According to r2SCAN meta-GGA, trigonal Ge2Te3 (space group P-3) has a density of 4.36 g/cc, an E_compound − E_competing phases of -6 meV per atom and a cohesive energy of 2.98 eV atom⁻¹.

At the r2SCAN meta-GGA level, Co3Pt2Ga8 (space group Cmmm) shows a density of 9.65 g/cc, an E_compound − E_competing phases of 44 meV per atom, a cohesive energy of 4.06 eV atom⁻¹ and a density of states at the Fermi energy of 0.29 per eV per atom.

According to r2SCAN meta-GGA, Na4Ti5O12 (space group C2/m) has a density of 3.35 g/cc, an E_compound − E_competing phases of 96 meV per atom and a cohesive energy of 5.83 eV atom⁻¹.

According to r2SCAN meta-GGA, cubic ordered Ba0.75Sr0.25O (space group Pm-3m) has a density of 5.74 g/cc, an E_compound − E_competing phases of 36 meV per atom and a cohesive energy of 5.19 eV atom⁻¹.